| compound | space group | case | functional | remark | total magnetic moment per atom [μB per atom] |
|---|---|---|---|---|---|
| (110) TiFeCoGa surface | F-43m | 8.1 Å film | r²SCAN | doubtful | 0.28 |
| Pd4Ni | I4/mmm | - | vdW-DF-cx | - | 0.33 |
| Ir4Ni4Pd | I4/mmm | - | r2SCAN+rVV10 | - | 0.55 |
| L12 TiCo3 | Pm-3m | - | LDA | - | 0.16 |
| Fe2PtNi | I-4m2 | (100) surface, 5.5 Å film | HSEsol | - | 2.01 |
| Co3In2O8 | C2/m | - | LDA | - | 0.07 |
| BaFeCoP2 | I-4m2 | (100) surface, 3.7 Å film | GGA-PBEsol | - | 0.39 |
| HCoOCl | P63mc | (11-20) surface, 6.6 Å film | HSE | - | 0.75 |
| CaFeNiAs2 | - | (100)-oriented slab, about 8 Å thick, with Sb for the outermost As | GGA-PBEsol | - | 0.37 |
| NaTbS2 | R-3m | - | GGA-PBEsol | - | 1.50 |
| MnFeAl2 | Fm-3m | (110) surface, 4.1 Å film | GGA-PBEsol | - | 1.14 |
| (110) TiVO4 surface | Pmma | 7.9 Å film | WC | - | 0.15 |
| Cd4FeOSe4 | I-4 | (100) surface, 9.1 Å film | r2SCAN+rVV10 | - | 0.40 |
| (110) MnCu2Al Heusler alloy surface | Fm-3m | 8.3 Å film | r²SCAN | - | 1.04 |
| (010) Ti2VO6 surface | Pnnm | 9.9 Å film | HSE | - | 0.11 |
| NpSeO5 | P21/m | 2D form, 2 layers | rVV10 | - | 0.14 |
| (001) Ti2CrCN2 surface | Immm | 13.3 Å film | GGA-PBEsol | - | 0.33 |
| CoNiCu3 | R3m | - | GGA-PBEsol | - | 0.31 |
| RhPtPd4 | - | (001)-oriented slab, about 13 Å thick (on the ordered crystal's own axes), with Ni for the outermost Pd | r²SCAN | - | 0.67 |
| UIr2Si2 | P4/nmm | - | HSE | not the ground state | 0.46 |
| Mn3Co4Ga | I4/mmm | (100) surface, 7.9 Å film | r2SCAN+rVV10 | - | 1.97 |
| (100) SrMnSb2 surface | P4/nmm | 6.5 Å film | GGA-PBEsol | not the ground state | 0.55 |
| ordered NbVS2.5Te1.5 | Pm | - | rev-vdW-DF2 | - | 0.11 |
| FePt4 | I4/m | - | HSE12 | - | 1.09 |
| (110) Fe4Al3Si surface | P4/mmm | 4.0 Å film | GGA-PBEsol | - | 0.87 |
| La2Fe2O3S2 | I4/mmm | - | r²SCAN | - | 0.89 |
| Hf3VS4Se4 | Pm | 2D form, 1 layer | LDA | - | 0.09 |
| (001) Pt6Ni5P surface | Immm | 17.2 Å film | r²SCAN | - | 0.48 |
| (10-10) FePt5 surface | P-62m | 12.4 Å film | HSE03 | - | 0.96 |
| (110) CoPt4Pd surface | P4/mmm | 7.7 Å film | v2-sregTM | - | 0.51 |
| SrCuFe2F8 | Cmmm | - | r²SCAN | - | 0.75 |
| (10-11) ilmenite-type NaMnCl3 surface | - | 10.8 Å film | LDA | - | 1.00 |